Within ωB97M-V/SMD//B3LYP-D4 with no outer waters, [Ta(HPO₄)(OH)₄(H₂O)]⁻ in aqueous solution (octahedral, singlet, ligand bound by 1 phosphoryl O, protonated at phosphoryl O; ligand, in any protonation state: phosphate) is found to have a highest occupied orbital eigenvalue εH of -10.047 eV, a lowest unoccupied MO energy (orbital may be spatially diffuse) of 0.748 eV, a continuum solvation free energy ΔG_solv of -365.2 kJ mol⁻¹ and an electric dipole moment μ (centre-of-mass origin) of 18.66 D.